| Compound | Symmetry | System | Theory | Remark | Calculated bandgap energy [eV] |
|---|---|---|---|---|---|
| Sc6InGaN8 | C2 | - | DFT-LDA | - | 0.8 |
| tetragonal YGaO₃ | P4mm | using the BiGaO₃ cell parameters | HSE06+D3 | - | 4.6 |
| rhombohedral Ga₄Al₂PSb₅ | R3 | (10-10) biaxial strain, ε = -4.5% | r2SCANh | doubtful: the step to a band edge, which was taken from another method's bands, may not hold here | 0.5 |
| C14H18Br2At2N2 | P-1 | - | r2SCAN0 | - | 4.3 |
| Sc2ZrTaN4 | P2/m | - | DFT (PBEsol) | - | 0.0 |
| rhombohedral ZnGeO₃ | R32 | - | HSE06 hybrid DFT | - | 3.7 |
| triclinic C₁₆H₁₁N₃ | P-1 | P = 2 GPa | HSE06+D3 | - | 2.4 |
| monoclinic C₃H₄I₂O₂ | P2₁/c | P = 0.5 GPa | DFT-LDA | - | 2.6 |
| monoclinic Y₅ScNi₂Zn₄ | C2/m | (001) biaxial strain, ε = +3% | HSE06 hybrid DFT | - | 0.0 |
| rhombohedral Sc₂RuAlO₆ | R-3 | - | rSCAN | - | 0.5 |
| trigonal HfZr₂SiC₄ | P3m1 | P = 2.5 GPa | DD-RSH-CAM | - | 1.3 |
| trigonal Ti₂ZrSe₅Te | P3m1 | (0001) biaxial strain, ε = -1.5% | r2SCAN+rVV10 | - | 0.0 |